Computed values

* CaYPt4Sn2 (11-20) [P-6m2], 9.0-Å-thick slab: rev-vdW-DF2 (remark: doubtful: it includes the strain energy of another functional's geometry) surface energy γ 1.2 J/m^2
* Hf2CSb (11-20) [P6_3/mmc], 8.4-Å-thick slab: hybrid DFT (HSE06) density of states within about 0.2 eV of the Fermi energy 0.269 states/eV per atom
* Mg3Y2Lu2Co2 [P2/m]: OFR2 (remark: doubtful: it includes the strain energy of another functional's geometry) formation energy referenced to the P2/m phases of Mg3Y4Co2 and Mg3Lu4Co2 9.649 meV/atom
* Sr3CaAu2Zn6 [Pm]: DFT (PBEsol) V/N 22 Å^3/atom
* La2PdIn2 (110) [C2/m], 11.2-Å-thick slab: DFT (PBEsol) vacuum work function 3.0 eV
* ZrCoC [P-62m], (10-10) surface, 5.1 Å film: hybrid DFT (HSE06) (remark: doubtful: it includes the strain energy of another functional's geometry) surface energy γ 2.4 J/m^2
* BaLaPt8B2 [P6/mmm], neutral B vacancy, 36-atom cell, from the pure elements: DFT (PBEsol) E_form 1.1 eV
* SrNiCu2 [R-3m], (10-10) surface, 7.1 Å film: DFT (PBEsol) vacuum work function 3.7 eV
* TiTaMo2 [P4/mmm], point defect Zr_Ta, substituted fraction x = 1/8: hybrid DFT (HSE06) substitutional energy 0.9 eV
* Mg2CdZnSe4 [I-42m]: HISS calculated direct gap E_g,dir 3.067 eV
* Au8Sn [I4/mmm]: PBEsol+D3(BJ)-ATM E_f 0.0 eV atom⁻¹
* Mg5Se3STe [Cm]: DFT (PBEsol) E_f -1.2 eV atom⁻¹
* Ta3Nb2C5 [Immm], neutral C vacancy (site 1 of 3), 50-atom cell: r2SCAN+rVV10 density of states within about 0.4 eV of the Fermi energy 0.332 states/eV per atom
* NiTeO4 [Imma], neutral Li interstitial, 24-atom cell: SCAN0 (remark: not the ground state; doubtful: the moment doesn't fit the electron count, so bands are partly filled on this k-mesh) calculated largest spacing between adjacent energy levels near the Fermi level 1.836 eV, calculated E_gap (HOMO-LUMO) 0.000 eV, total spin moment m_s of the cell 8.75 μB, maximum spin magnetic moment on a single atom 1.753 μB
* Cu11Sb3 [Pm], neutral point defect Vac_Sb (site 2 of 3), 28-atom supercell, Cu-rich conditions: r2SCAN-L (remark: doubtful: it includes the strain energy of another functional's geometry) E_form 1.4 eV
* HfNi2Si2 [I4/mmm]: hybrid DFT (HSE06) density of states within about 0.4 eV of the Fermi energy 0.351 states/eV per atom
* BaMg2Au2 [I4/mmm], point defect Li_Au, substituted fraction x = 1/10: PET-OMat-S (machine-learned potential) substitutional energy 1.5 eV
* PdNi4 (100) [C2/m], 7.2-Å-thick slab: PBEsol+SOC surface energy γ 2.3 J/m^2
* Ba4LaO5 [I4], (100) surface, 12.8 Å film: DFT (PBEsol) density of states within about 0.2 eV of the Fermi energy 0.316 states/eV per atom
* SrCaAu2Sn2 [P-3m1]: hybrid DFT (HSE06) (remark: doubtful: it includes the strain energy of another functional's geometry) E_f -0.7 eV atom⁻¹
* BaNi3Zn2 [P6/mmm]: DFT (PBEsol) density of states within about 0.4 eV of the Fermi energy 0.509 states/eV per atom
* NbNi2Te2Se [P2_1/m], nanosheet, layer count 2: HSE06+D3(BJ) density of states within about 0.2 eV of the Fermi energy 0.206 states/eV per atom
* Cs3H2F (110) [I4/mmm], 12.2-Å-thick slab: TM E_vac − E_CBM 0.8 eV
* Sc2RuPd [P4/mmm], (110) surface, 9.1 Å film: r2SCAN+SOC surface energy γ 1.9 J/m^2